Calculated properties

We ran r2SCAN+rVV10 on Pt$_4$VS$_6$Se$_4$ [P3m1] and found that its cell volume per atom is 20 Å³/atom.
We ran GW (G0W0@PBE) on ordered W$_{0.5}$Mo$_{0.5}$S$_{0.5}$Se$_{1.5}$ [Pm] and found that its calculated E$_g$ (direct) is 1.577 eV.
We ran r2SCAN+D4 on AlLuH$_6$ [R$\bar{3}$m] (at 8 GPa) (remark: doubtful) and found that its directionally averaged hole effective mass (harmonic mean) is 0.443 m_e.
When WC (P-6m2) is measured, the shear modulus is 262 GPa (298 K), the Young's modulus is 710 GPa, the C11 is 720 GPa (single crystal), the C12 is 254 GPa (single crystal) and the C13 is 267 GPa (single crystal). When hexagonal WC is calculated with HISS, the near-Fermi-level density of states (DOS, window half-width ≈ 0.2 eV) is 0.067 states/eV per atom, the G$_{Hill}$ is 345.6 GPa, the Hill Young's modulus E$_H$ is 826.0 GPa, the C$_{11}$ is 842.2 GPa, the C$_{12}$ is 266.8 GPa and the C$_{13}$ is 177.4 GPa.
We ran PET-MAD-S 1.6 (machine-learned potential) on ordered Pd$_2$AgMg$_{0.5}$Zn$_{0.5}$ [P4/mmm] and found that its ΔE$_f$ is -0.4 eV per atom.
When Ti3Co5 [Cmmm] (+0.5% uniaxial strain along [001]) is calculated with r2SCAN, the near-Fermi-level density of states (DOS, window half-width ≈ 0.2 eV) is 0.549 states/eV per atom, the spin polarization near the Fermi level is 4.74 % and the max. atomic spin moment m$_s$ is 1.242 μB.
We ran LDA on CuAuK$_2$Te$_2$ [C2/m] and found that its ΔE$_f$ is -0.5 eV per atom.
When ordered Ga$_{0.75}$Al$_{0.25}$Te$_{0.25}$Se$_{0.75}$ [P3m1] (at 2 GPa) is calculated with HSE06+D3, the ΔV/V is -6.957 %.
We ran LAK on Li2SnGeS4 [Cm] and found that its ΔE$_f$ is -0.9 eV per atom.
When Al$_3$U [Pm$\bar{3}$m] (+2.25% uniaxial strain along [001]) is calculated with r2SCAN (remark: not the ground state), the net magnetic moment μ is 0.7 μB per atom.
We ran PBEsol on Ir$_3$Fe [P6$_3$/mmc] (on the lattice of WIr3) and found that its average nearest-neighbor distance ⟨d$_{NN}$⟩ is 2.690 Å and its average distance from the Fe site to its 12 nearest neighbors is 2.718 Å.
When Ru$_2$MoAl$_3$ [P4/mmm] is calculated with GAM, the ΔE$_f$ is -0.5 eV per atom.
When WPbO$_4$ [I4$_1$/amd] is calculated with HSE06, the C$_{33}$ is 134.4 GPa, the C$_{44}$ is 15.67 GPa, the VRH Poisson's ratio is 0.376, the longitudinal sound speed in the polycrystalline material is 3.540 km/s, the shear sound speed (polycrystalline) is 1.579 km/s and the Θ$_D$ (elastic) is 204.1 K.
When WHf$_6$Si [Pm$\bar{3}$] is calculated with MS-PBEl, the cell volume per atom is 19 Å³/atom.
When Cd$_2$Ge$_3$O$_8$ [C2/m] (+2.4% uniaxial strain along [100]) is calculated with PBEsol, the total energy per atom referenced to zero strain is 2.994 meV per atom and the applied uniaxial stress (σ > 0 for tension) is 3.538 GPa.
We ran HSE06 on K$_5$HF$_4$ [R$\bar{3}$m] and found that its unit-cell edge length a is 3.837 Å, its unit cell dimension c is 47.06 Å, its density is 2.263 g/cc and its average nearest-neighbor distance ⟨d$_{NN}$⟩ is 2.707 Å.